First-principles data

r2SCAN gives the (101) surface of Ir<sub>3</sub>Ge in I4/mcm, no. 140 (film 8.8 angstroms in thickness) a surface energy of 2.09 J/m^2.
r2SCAN gives Si substituting for As (4-fold site) in Mg4PbP2As2 in P4/mmm (1 in 8) a N(E) within ~0.4 eV of E<sub>F</sub> of 0.429 states/eV per atom.
r2SCAN gives a neutral F interstitial in RhAgF<sub>4</sub> in P2<sub>1</sub>/c, no. 14 (24-atom host supercell, chemical potentials taken from the elemental phases) a defect formation enthalpy ΔH<sub>f</sub> of -0.17 eV.
r2SCAN+SOC gives Si on the C site (site 2 of 3) in Mo<sub>4</sub>Ti<sub>3</sub>HfC<sub>8</sub> in P-1, no. 2 (1/24 substitution) a N(E) within ~0.4 eV of E<sub>F</sub> of 0.300 states/eV per atom.
HSE06 gives scheelite-type potassium perruthenate a net spin moment of 0.17 μB per atom.
PBEsol predicts that TiCrMnAl in F-43m has a N(E) within ~0.2 eV of E<sub>F</sub> of 1.157 states/eV per atom, an average v<sub>F</sub> of 1.873 10⁵ m/s, a spin polarization near the Fermi level of -44.96 %, a Hill-averaged shear modulus G<sub>H</sub> of 83.59 GPa, a Young's modulus E in the Hill approximation of 211.8 GPa and a second-order elastic constant C<sub>11</sub> of 236.7 GPa.
MVS gives Zn on the Hf site in B1 hafnium mononitride (1/16 substitution) a N(E) within ~0.4 eV of E<sub>F</sub> of 0.267 states/eV per atom.
r2SCAN predicts that the (11-20) surface of Sc4PtAu2Zn in R-3m (7.0 Å film) has a mean nearest-neighbour (NN) spacing of 2.771 Å, a distance between the top and bottom atomic planes of the slab of 4.862 Å and a minimum distance between any two atoms of 2.669 Å.